Computed values

Compound	Space group	Theory	Phonon frequency ω of the strongest Raman-active mode with ω > 50 cm⁻¹ [1/cm]	Raman efficiency of the most intense line above 50 cm⁻¹ [10⁻⁹ per cm and steradian]	Total Raman dS/dΩ (non-LO modes with ω > 50 cm⁻¹) [10⁻⁹ per cm and steradian]	Integrated intensity of the strongest Raman peak relative to the total above 50 cm⁻¹ (LO modes excluded) [%]	Frequency of the highest optical mode at q = 0 neglecting LO–TO splitting [1/cm]
O4PtU	No. 12	r²SCAN+D4	789	29902.5	46945.3	64	789